At the LDA level, Ta2CoAl3 (R-3m) (at a pressure of 10 GPa) shows a density of states within about 0.2 eV of the Fermi energy of 0.730 states/eV per atom.

At the HSEsol level, Ge4AsP3 (I4mm) (at 9 GPa) shows a density of states within about 0.2 eV of the Fermi energy of 0.198 states/eV per atom.